First-principles data

r2SCAN+rVV10 gives the band of the O-H stretch of weakly hydrogen-bonded OH bonded to B (one mode per cell) at the reacting site before the step B-O-H* + HfCl4 → B-O-HfCl3* + HCl (earlier: BCl3 binds at O-H and loses Cl as HCl, then H2O replaces the grafted group's Cl with OH, releasing HCl (twice)) on α-cristobalite SiO2(101) with 4.9 single silanols per nm² (1.6 nm² cell) (remark: not checked against measurements) an IR intensity per cell from the dynamic dipole normal to the surface of 35 km/mol.